First-principles data

PBE predicts that neutral antisite Ru on the Ta sublattice in TaRu$_3$ in #221 (32-atom cell) has an average DOS within approximately ±0.4 eV of the Fermi level of 1.084 states/eV per atom.
GFN1-xTB (tight binding) gives TiMo$_3$S$_8$ in #187 (remark: doubtful: it relaxed to a cell whose proportions differ from the given one's by over 8%) an average DOS within approximately ±0.4 eV of the Fermi level of 0.252 states/eV per atom.
PBE predicts that neutral antisite Al on the In sublattice in InAlO$_3$ in #155 (40-atom cell) has an avg. 1NN radial relaxation around the defect (+ outward, − inward) of -0.179 Å and a max. displacement of host atoms of 0.259 Å.
r2SCAN+D3(BJ) predicts that ThAg$_2$ in #191 has a mean Fermi speed of 4.638 10⁵ m/s.
PBE gives the Cd$_2$ZnS$_2$Se (010) surface in #44 (8.3 Å film) an ionization potential (IP) of 5.8 eV.
PBEsol predicts that the Al$_3$As$_2$Sb (010) surface in #44 (18.6 Å film) has an ionization potential (IP) of 4.9 eV.
r2SCAN gives a neutral W vacancy in MoW2N3 in R32 (24-atom cell, from the pure elements) a defect formation energy of -2.4 eV.
LDA predicts that the CdHg$_2$S$_3$ (11$\bar{2}$0) surface in #156 (6.2 Å film) has a conduction band minimum below the vacuum level of 4.7 eV.